compound & theory & remark & thermodynamic energy threshold E_thr at 0 K [eV] \\
\hline
the gas-phase dissociative electron attachment e⁻ + GeCl3(NMe2) → GeCl2(NMe2) + Cl⁻ & CCSD(T)//ωB97X-D3(BJ) & not checked against measurements & 0.32 \\
gas-phase dissociative electron attachment e⁻ + SbMe2Ph → SbMePh + CH3⁻ & CCSD(T)//ωB97X-D3(BJ) & not checked against measurements & 2.40 \\
the gas-phase dissociative ionization e⁻ + CoCp(C2H4) → Co(C2H4) + Cp⁺ + 2 e⁻ & CCSD(T)//ωB97X-D3(BJ) & not checked against measurements; spin-contaminated; a ground state's spin is unsure & 12.71 \\
gas-phase dissociative ionization e⁻ + Ge(NHMe)(NEtMe) → Ge(NEtMe) + NHMe⁺ (rearranged) + 2 e⁻ & CCSD(T)//ωB97X-D3(BJ) & not checked against measurements & 9.29 \\